According to HSE06 on r2SCAN geometries, As-doped 3C-SiC (F-43m) with 3.12% of the C sites substituted (1.5×10²¹ cm⁻³) (periodic array of neutral dopants, at the undoped r2SCAN lattice, no spin-orbit coupling) (remark: not checked against measurements) has a shift caused by doping in the lowest of the levels split from the top of the valence band of -0.809 eV, a spectral weight carried by the lowest component of the split valence band maximum of 8 %, a doping-induced shift of the second-lowest VBM-derived level of 0.061 eV and a share of the valence-band-edge spectral weight in the second-lowest split level of 90 %.
According to LAK on r2SCAN geometries, P6_3mc GaN with a substitutional Cd_Ga concentration of 9.2×10²⁰ cm⁻³ (2.08% of Ga sites) (periodic array of neutral dopants, at the undoped r2SCAN lattice, no spin-orbit coupling) (remark: not checked against measurements) has a ΔE_VBM (doped − undoped, lowest sublevel, minority spin) of -0.252 eV, a share of the valence-band-edge spectral weight in its lowest-energy split component (minority spin) of 25 %, a ΔE_VBM (doped − undoped, 2nd-lowest sublevel, minority spin) of 0.163 eV and a minority-spin spectral weight carried by the second-lowest level arising from the splitting of the valence band maximum (VBM) of 72 %.
According to TASK on r2SCAN+rVV10 geometries, 2H-MoS2:V (P63/mmc, 12.5% Mo-site substitution, [V] = 2.3×10²¹ cm⁻³) (bulk layered crystal, periodic array of neutral dopants, at the undoped r2SCAN+rVV10 lattice, no spin-orbit coupling) (remark: not checked against measurements) has a shift caused by doping in the lowest of the levels split from the top of the valence band of -0.755 eV, a spectral weight carried by the lowest component of the split valence band maximum of 10 %, a doping-induced shift of the second-lowest VBM-derived level of 0.272 eV and a share of the valence-band-edge spectral weight in the second-lowest split level of 90 %.
According to HSE06 on r2SCAN geometries, In-doped 3C-SiC (F-43m) with 3.12% of the Si sites substituted (1.5×10²¹ cm⁻³) (periodic array of neutral dopants, at the undoped r2SCAN lattice, no spin-orbit coupling) (remark: not checked against measurements; its carriers are neither clearly free nor bound; the valence band edge is ill-defined) has a ΔE_VBM (doped − undoped, lowest sublevel, minority spin) of -0.372 eV, a share of the valence-band-edge spectral weight in its lowest-energy split component (minority spin) of 39 %, a ΔE_VBM (doped − undoped, 2nd-lowest sublevel, minority spin) of 0.393 eV and a minority-spin spectral weight carried by the second-lowest level arising from the splitting of the valence band maximum (VBM) of 57 %.
According to r2SCAN, Sn-doped 3C-SiC (F-43m) with 3.7% of the C sites substituted (1.8×10²¹ cm⁻³) (periodic array of neutral dopants, at the undoped r2SCAN lattice, no spin-orbit coupling) (remark: not checked against measurements; the valence band edge is ill-defined) has a shift caused by doping in the lowest of the levels split from the top of the valence band of -0.283 eV, a spectral weight carried by the lowest component of the split valence band maximum of 74 %, a doping-induced shift of the second-lowest VBM-derived level of 1.462 eV and a share of the valence-band-edge spectral weight in the second-lowest split level of 19 %.
At the LAK on r2SCAN geometries level, In2O3 (Ia-3) with W on 6.25% of the In sites (1.9×10²¹ cm⁻³) (periodic array of neutral dopants, site beside 6 O, at the undoped r2SCAN lattice, site symmetry 2, no spin-orbit coupling) (remark: not checked against measurements; another form is close in energy, and other methods may prefer it) shows a majority-spin VB edge shift (doped − undoped), lowest split level of -0.177 eV, a majority-spin VB edge spectral weight in the lowest split component of 41 %, a change in energy with doping of the next-to-lowest level split from the top of the valence band, for majority spin of -0.085 eV and a spectral weight of the 2nd-lowest sublevel of the split VB edge for majority spin of 44 %.
According to TASK on r2SCAN geometries, F-43m 3C-SiC with 1.56% Bi occupancy of the C site (7.6×10²⁰ cm⁻³) (periodic array of neutral dopants, at the undoped r2SCAN lattice, no spin-orbit coupling) (remark: not checked against measurements; the valence band edge is ill-defined) has a shift caused by doping in the lowest of the levels split from the top of the valence band of -0.165 eV, a spectral weight carried by the lowest component of the split valence band maximum of 71 %, a doping-induced shift of the second-lowest VBM-derived level of 0.592 eV and a share of the valence-band-edge spectral weight in the second-lowest split level of 25 %.
According to TASK on r2SCAN+rVV10 geometries, 2H-stacked MoSe2 (P63/mmc) in which phosphorus substitutes for 2.08% of the selenium atoms (impurity density 6.7×10²⁰ cm⁻³) (bulk layered crystal, periodic array of neutral dopants, at the undoped r2SCAN+rVV10 lattice, no spin-orbit coupling) (remark: not checked against measurements) has a shift caused by doping in the lowest of the levels split from the top of the valence band of -0.494 eV, a spectral weight carried by the lowest component of the split valence band maximum of 13 %, a doping-induced shift of the second-lowest VBM-derived level of 0.135 eV and a share of the valence-band-edge spectral weight in the second-lowest split level of 86 %.
According to LAK on r2SCAN geometries, 4H-SiC (P63mc) with Sn on 6.25% of the C sites (3.0×10²¹ cm⁻³) (periodic array of neutral dopants, site beside 4 Si (hexagonal), at the undoped r2SCAN lattice, site symmetry 3m, no spin-orbit coupling) (remark: not checked against measurements; another form is close in energy, and other methods may prefer it; the doped cell is a semimetal) has a shift caused by doping in the lowest of the levels split from the top of the valence band of -0.336 eV, a spectral weight carried by the lowest component of the split valence band maximum of 69 %, a doping-induced shift of the second-lowest VBM-derived level of 2.751 eV and a share of the valence-band-edge spectral weight in the second-lowest split level of 10 %.
At the LAK on r2SCAN geometries level, Bi-doped 4H-SiC (P6₃mc, 3.0×10²¹ cm⁻³, 6.25% of Si sites substituted) (periodic array of neutral dopants, site beside 4 C (quasi-cubic), at the undoped r2SCAN lattice, site symmetry 3m, no spin-orbit coupling) (remark: not checked against measurements; another form is close in energy, and other methods may prefer it; its carriers are neither clearly free nor bound) shows a shift caused by doping in the lowest of the levels split from the top of the valence band of -0.485 eV, a spectral weight carried by the lowest component of the split valence band maximum of 9 %, a doping-induced shift of the second-lowest VBM-derived level of 0.000 eV and a share of the valence-band-edge spectral weight in the second-lowest split level of 82 %.
At the r2SCAN level, 4H-SiC (P63mc) with B on 2.78% of the C sites (1.3×10²¹ cm⁻³) (periodic array of neutral dopants, site beside 4 Si (quasi-cubic), at the undoped r2SCAN lattice, site symmetry 3m, no spin-orbit coupling) (remark: not checked against measurements; another form is close in energy, and other methods may prefer it; its carriers are neither clearly free nor bound; the valence band edge is ill-defined) shows a ΔE_VBM (doped − undoped, lowest sublevel, minority spin) of -0.236 eV, a share of the valence-band-edge spectral weight in its lowest-energy split component (minority spin) of 45 %, a ΔE_VBM (doped − undoped, 2nd-lowest sublevel, minority spin) of 0.432 eV and a minority-spin spectral weight carried by the second-lowest level arising from the splitting of the valence band maximum (VBM) of 53 %.
At the r2SCAN level, InP (F-43m) with Bi on 6.25% of the P sites (1.2×10²¹ cm⁻³) (periodic array of neutral dopants, at the undoped r2SCAN+rVV10 lattice, no spin-orbit coupling) (remark: not checked against measurements) shows a shift caused by doping in the lowest of the levels split from the top of the valence band of -0.670 eV, a spectral weight carried by the lowest component of the split valence band maximum of 12 %, a doping-induced shift of the second-lowest VBM-derived level of 0.191 eV and a share of the valence-band-edge spectral weight in the second-lowest split level of 86 %.
According to HSE06 on r2SCAN geometries, Tl-doped β-Ga2O3 (C2/m, 4.17% of Ga sites substituted, 1.6×10²¹ cm⁻³) (periodic array of neutral dopants, site beside 6 O, at the undoped r2SCAN lattice, site symmetry m, no spin-orbit coupling) (remark: not checked against measurements) has a shift caused by doping in the lowest of the levels split from the top of the valence band of -0.172 eV, a spectral weight carried by the lowest component of the split valence band maximum of 11 %, a doping-induced shift of the second-lowest VBM-derived level of -0.120 eV, a share of the valence-band-edge spectral weight in the second-lowest split level of 18 %, a shift on doping of the third-lowest level into which the valence band edge splits of 0.042 eV and a spectral weight of the third-lowest level into which the valence band edge splits of 64 %.
At the TASK on r2SCAN geometries level, 4H-SiC (P63mc) with Sn on 6.25% of the Si sites (3.0×10²¹ cm⁻³) (periodic array of neutral dopants, site beside 4 C (hexagonal), at the undoped r2SCAN lattice, site symmetry 3m, no spin-orbit coupling) (remark: not checked against measurements; another form is close in energy, and other methods may prefer it) shows a shift caused by doping in the lowest of the levels split from the top of the valence band of -0.456 eV, a spectral weight carried by the lowest component of the split valence band maximum of 20 %, a doping-induced shift of the second-lowest VBM-derived level of 0.146 eV and a share of the valence-band-edge spectral weight in the second-lowest split level of 74 %.
At the r2SCAN level, P6_3mc ZnO with a substitutional Sn_Zn concentration of 5.9×10²⁰ cm⁻³ (1.39% of Zn sites) (periodic array of neutral dopants, at the undoped r2SCAN lattice, no spin-orbit coupling) (remark: not checked against measurements; its carriers just fill a band of the ordered array, and might be free in a random alloy) shows a shift caused by doping in the lowest of the levels split from the top of the valence band of -0.250 eV, a spectral weight carried by the lowest component of the split valence band maximum of 8 %, a doping-induced shift of the second-lowest VBM-derived level of 0.006 eV and a share of the valence-band-edge spectral weight in the second-lowest split level of 89 %.
According to r2SCAN, Ta-doped In2O3 (Ia-3, 6.25% of In sites substituted, 1.9×10²¹ cm⁻³) (periodic array of neutral dopants, site beside 6 O, at the undoped r2SCAN lattice, site symmetry 2, no spin-orbit coupling) (remark: not checked against measurements; another form is close in energy, and other methods may prefer it; its carriers just fill a band of the ordered array, and might be free in a random alloy) has a shift caused by doping in the lowest of the levels split from the top of the valence band of -0.218 eV, a spectral weight carried by the lowest component of the split valence band maximum of 51 %, a doping-induced shift of the second-lowest VBM-derived level of -0.101 eV and a share of the valence-band-edge spectral weight in the second-lowest split level of 28 %.